Simulation summary

compound & symmetry & system & lab value & theory & result \\
\hline
Cl3PbTl & R3c & - & - & r2SCAN+rVV10 & static dielectric constant 17.7 \\
ordered Zr0.5Ti0.5Te2 & P-3m1 & - & - & r2SCAN+rVV10, harmonic & lowest optical phonon at Γ (negative if imaginary) by r2SCAN 26 cm⁻¹; highest phonon at Γ without the LO shift by r2SCAN 258 cm⁻¹; lowest phonon among the waves that double the cell (negative if imaginary) by r2SCAN 18 cm⁻¹; frequency of the most imaginary phonon by r2SCAN with dispersion forces (negative, or 0 if there is none) 0 cm⁻¹; top of the phonon spectrum by r2SCAN 259 cm⁻¹; mean phonon frequency by r2SCAN 122 cm⁻¹ \\
Ir3NTi2Zr3 & P6_3/mcm & - & - & a learned potential, quasi-harmonic to first order, on a structure that the potential relaxed and DFT didn't & thermal expansion along c at 300 K by a learned potential 8.6 10⁻⁶/K \\
AlCoLi2O4 & C2/m & - & - & r2SCAN+U & volume 8.0 Å³/atom \\
O2Pd & Pnnm & temperature: 600 & - & a constant relaxation time in r2SCAN with spin-orbit coupling & Seebeck coefficient without doping at 600 K -39 μV/K \\
Ag2GeS3 & Cmc21 & - & - & HSE06 hybrid DFT & net magnetic moment 0.00 μB/atom \\
inverse spinel O4SnZn2 & Imma & - & O4SnZn2 (spinel, Fd-3m): density 6.393 g/cm³ (X-ray density) & r2SCAN meta-GGA & density 6.42 g/cm³; energy above competing phases 19 meV/atom; cohesive energy 4.23 eV/atom \\
Cl3LiMg & Imm2 & - & - & DFT-LDA & depth of absorption at 30.4 nm by TDDFT 364.7 nm; depth of absorption at 58.4 nm by TDDFT 12.2 nm; reflectance at 30.4 nm by TDDFT 0.25 %; reflectance at 58.4 nm by TDDFT 7.7 %; depth of absorption at 30.4 nm over that at 58.4 nm 30.0 \\